- orthorhombic Si$_2$Se in Cmcm: r²SCAN+D4 calculated density 3.27 g/cm^3, ΔE vs. competing phases 53 meV/atom
- orthorhombic OsTm$_3$ in Pnma: r2SCAN (remark: 4f moments left out) magnetic moment per atom 0.00 μ_B/atom
- trigonal CdGeTeO$_6$ in P312: a fit to the RPA's screening (on r²SCAN's bands) inverse screening radius 1.45 Å⁻¹
- Ag2BeGeO4 in I-4: r²SCAN's bands fitted to HSE06's (with spin-orbit coupling) E$_g$ of the adopted band structure in HSE06 with spin-orbit interaction 2.16 eV
- tetragonal AlZn$_2$CuTe$_4$ in I$\bar{4}$: r2SCAN calculated density 5.43 g/cm^3, ΔE vs. competing phases 1 meV/atom, energy of cohesion 2.93 eV per atom
- monoclinic FeSiB(11$\bar{2}$) in C2/m: r2SCAN surface formation energy 1.99 J/m²
- monoclinic W$_3$Ca$_2$O$_8$ in Cm: r²SCAN+U calculated density 7.69 g/cm^3, ΔE vs. competing phases 170 meV/atom
- tetragonal Sn$_2$InBrCl$_4$ in I4/mcm: r2SCAN magnetic moment per atom 0.00 μ_B/atom
- kesterite CZTS: derived from AMSET without the carriers' screening of phonons (r²SCAN's bands fitted to HSE06's, with spin-orbit coupling), and from the phonons' Boltzmann equation (r²SCAN) peak p-type ZT at 600 K with the lattice thermal conductivity scaled from 300 K 0.394
- orthorhombic Ta$_3$HfC$_4$ in Cmmm: r2SCAN calculated density 14.01 g/cm^3, ΔE vs. competing phases -1 meV/atom, energy of cohesion 8.38 eV per atom, DOS at E$_F$ 0.29 per eV per atom
- clinopyroxene calcium magnesium metasilicate: HSE06 electronic dielectric constant 2.77, frequency of the lowest-lying optic mode at the zone centre 111 cm-1, top of the phonon spectrum at Γ with the LO–TO correction applied 1141 cm-1
- trigonal V$_2$SnO$_6$ in P$\bar{3}$1m: r2SCAN calculated density 5.62 g/cm^3, ΔE vs. competing phases 52 meV/atom, energy of cohesion 5.62 eV per atom, DOS at E$_F$ 0.05 per eV per atom
- orthorhombic Ga$_2$BeO$_4$ in Pnma: r²SCAN+U bulk elastic modulus 220 GPa
- orthorhombic IrErGe$_2$ in Immm: r2SCAN direction-averaged CLTE at 300 K (full QHA with r2SCAN) 9.1 ppm/K, fraction of the positive contribution to thermal expansion canceled by modes with negative Grüneisen parameters at 300 K (r2SCAN) 1 %
- tetragonal BeCd$_3$S$_4$ in I$\bar{4}$2m: PBEsol, with HSE06's band energies acoustic-phonon resistivity share ρ$_{ac}$/ρ for electrons (nearest 5%) 0.00 %, electron momentum scattering time 41 fs, mobility of electrons along the most favourable axis, calculated with full matrix elements 330 cm2/V·s, n-type Seebeck coefficient magnitude predicted by that model for 10¹⁸ carriers/cm³ 260 uV/K, HSE06 electron DOS effective mass 0.21 m_e, acoustic scattering fraction of the p-type resistivity ρ$_{ac}$/ρ (nearest 5%) 10 %
- orthorhombic ZnNdCsTe$_3$ in Cmcm: r²SCAN+rVV10 bulk elastic modulus 21 GPa